Crystal  Symmetry  System  Theory  Remark  Result
Cl on O's site in amorphous Ga-Zn oxide (Ga:Zn = 5:1)  -  at an O site originally bonded to Ga at 1.85 Å, Ga at 1.85 Å, Ga at 1.89 Å  HSE06 hybrid DFT  a learned potential made the glass; not checked against measurements; one site in one model; the ion has left its site, so it's more like an interstitial near a neutral vacancy; a lower form of another sort isn't counted  Ec − ε(-/+) 0.33 eV
cadmium–nitrogen-vacancy complex, with cadmium on the boron sublattice, in a free-standing hexagonal BN monolayer  -  -  dielectric-dependent range-separated hybrid r2SCAN  the conduction band edge is a weakly bound state; such values missed their lab check  Ec − ε(0/+) 6.91 eV; Ec − ε(-/0) 1.70 eV
Cl on O's site in amorphous In-Zn oxide (In:Zn = 1:5)  -  mean over sites  DD-PBE0  a learned potential made the glass; not checked against measurements; some sites trap no further electrons; some of its traps are shallow in r2SCAN, and may ionise in a larger cell  Ec − ε(-/+) -0.87 eV
N_O defect in a-In-Ga-Zn-O with a cation ratio of In:Ga:Zn = 2:2:1  -  at an O site originally bonded to Ga at 1.85 Å, Ga at 1.86 Å, In at 2.25 Å  HSE06 (relaxed in HSE06)  a learned potential made the glass; not checked against measurements, and a related check on crystals missed; one site in one model  Ec − ε(0/+) 0.58 eV; ε(0/+) − Ev 1.92 eV
F_O defect in a-In-Ga-Zn-O with a cation ratio of In:Ga:Zn = 1:3:6  -  at an O site originally bonded to Zn at 1.92 Å, Zn at 1.97 Å, Ga at 2.03 Å, In at 2.23 Å  DD-PBE0  a learned potential made the glass; not checked against measurements; one site in one model; one of its charges may have a lower form; the ion has left its site, so it's more like an interstitial near a neutral vacancy; a lower form of another sort isn't counted  Ec − ε(-/+) 0.02 eV
substitutional fluorine impurity (F_O) in an amorphous oxide of In and Zn in the atomic ratio 1:3  -  at an O site originally bonded to Zn at 1.95 Å, Zn at 2.00 Å, Zn at 2.03 Å, In at 2.05 Å  HSE06 (relaxed in HSE06)  a learned potential made the glass; not checked against measurements; one site in one model; one of its charges may have a lower form; includes a lasting rearrangement of the glass  Ec − ε(-/+) -1.58 eV
hydrogen interstitial (H_i) in amorphous SnO2  -  mean over sites  HSE06 (relaxed in HSE06)  a learned potential made the glass; not checked against measurements; the RPA puts such levels lower in energy  depth of the (+1/-1) level below the conduction band edge with only the hydride included in charge state -1 -1.48 eV
self-trapped holes (a peroxide at charge +2) in amorphous In-Ga oxide (In:Ga = 1:5)  -  on atoms within a few Å of an O site at the top of the valence band, originally bonded to Ga at 1.77 Å, Ga at 1.78 Å  HSE06 (relaxed in HSE06)  a learned potential made the glass; not checked against measurements, and a related check on crystals missed; one site in one model  Ec − ε(0/2+) 2.05 eV; Ec − ε(+/2+) 1.79 eV; Ec − ε(0/+) 2.31 eV; ε(0/2+) − Ev 1.10 eV; ε(+/2+) − Ev 1.36 eV; ε(0/+) − Ev 0.84 eV
interstitial O in amorphous Ga-Zn-O with an Ga/Zn atomic ratio of 2/1  -  mean over sites  DD-PBE0  a learned potential made the glass; not checked against measurements, and a related check on crystals missed  Ec − ε(2-/0) 2.19 eV; ε(2-/0) − Ev 2.23 eV
self-trapped holes (a peroxide at charge +2) in amorphous In-Ga-Zn oxide (In:Ga:Zn = 2:3:1)  -  on atoms within a few Å of an O site at the top of the valence band, originally bonded to Ga at 1.86 Å, Zn at 1.88 Å, In at 2.06 Å  r2SCAN meta-GGA  a learned potential made the glass; not checked against measurements, and a related check on crystals missed; a single hole may be bound too weakly; one site in one model; a lower form of another sort isn't counted  Ec − ε(+/2+) 1.42 eV; ε(+/2+) − Ev 0.12 eV
an interstitial O2 molecule in amorphous In-Ga-Zn oxide (In:Ga:Zn = 2:1:3)  -  at a site beside a void where it rests at charge 0 as a triplet O2 molecule, with O bonded to Zn at 2.28 Å, and O bonded to Zn at 2.19 Å  HISS  a learned potential made the glass; not checked against measurements, and a related check on crystals missed; one site in one model  Ec − ε(2-/-) 0.94 eV
an interstitial O2 molecule in amorphous In-Ga-Zn oxide (In:Ga:Zn = 1:1:2)  -  at a site beside a void where it rests at charge 0 as a triplet O2 molecule, with O bonded to Zn at 2.38 Å, Zn at 2.41 Å, and O bonded to no metal  r2SCAN meta-GGA  a learned potential made the glass; not checked against measurements, and a related check on crystals missed; one site in one model  Ec − ε(2-/0) 0.42 eV; Ec − ε(-/0) 0.34 eV; Ec − ε(2-/-) 0.50 eV
substitutional fluorine impurity (F_O) in an amorphous oxide of Ga and Zn in the atomic ratio 1:2  -  at an O site originally bonded to Ga at 1.77 Å, Zn at 1.90 Å, Zn at 1.96 Å  r2SCAN meta-GGA  a learned potential made the glass; not checked against measurements; one site in one model; the ion has left its site, so it's more like an interstitial near a neutral vacancy  Ec − ε(-/+) -0.65 eV
monoclinic As2Se3  P21/c  B on As's site, on the 4e site with 3 Se neighbours at a mean 2.42 Å  HSE06 hybrid DFT  a charge may not be stable; a lower state may be missing  Ec − ε(2-/0) 0.00 eV
vacant O site in amorphous In–Ti oxide (In:Ti = 5:1)  -  mean over 7 sites with 3 In around the O site  HSE06 hybrid DFT  a learned potential made the glass; not checked against measurements; the RPA puts such levels lower in energy; single trapped electrons weren't searched, and may be lower in hybrids; leaves out sites that trap nothing; some of its traps are shallow in r2SCAN, and may ionise in a larger cell  Ec − ε(0/2+) -0.16 eV; Ec − E(+2/0), both charge states taken after any downhill hop -0.27 eV; trap depth of ε(+2/0) below the CBM, no hop between the two charge states 0.34 eV
chlorine incorporated in place of oxygen in an amorphous InGaZnO4 network quenched at 270 kelvin per picosecond  -  at an O site originally bonded to Ga at 1.82 Å, Ga at 1.84 Å, In at 2.31 Å  HSE06 hybrid DFT  a learned potential made the glass; not checked against measurements; one site in one model; one of its charges may have a lower form; may include the glass's own relaxation; includes a lasting rearrangement of the glass  Ec − ε(-/+) -0.30 eV
sinoite (Si2ON2)  -  Zn_i center  DD-RSH-CAM  a lower state may be missing; a charge may not be stable; the carriers may be the host's own; the host's gap may be too wide; this method missed its lab check  Ec − ε(4-/2-) 0.27 eV
O_i in a-In-Ga-Zn-O (In:Ga:Zn = 3:1:1)  -  at a site where it rests at charge 0 as a peroxide ion, with O bonded to Zn at 1.99 Å, In at 2.18 Å, and O bonded to In at 2.15 Å, In at 2.24 Å, In at 2.64 Å  DD-PBE0  a learned potential made the glass; not checked against measurements, and a related check on crystals missed; a single hole may be bound too weakly; one site in one model; includes a lasting rearrangement of the glass  Ec − ε(2-/-) 1.37 eV; ε(2-/-) − Ev 1.60 eV
single hydrogen atom at an oxygen vacancy site in amorphous In-Al-Zn oxide, cation ratio In:Al:Zn = 3:1:2  -  mean over sites  r2SCAN meta-GGA  a learned potential made the glass; not checked against measurements; the RPA puts such levels lower in energy; some of its traps are shallow in r2SCAN, and may ionise in a larger cell; at some sites another trap is over 1 eV lower  Ec − ε(-/+) -0.81 eV; Ec − E(+1/-1), both charge states taken after any downhill hop -0.96 eV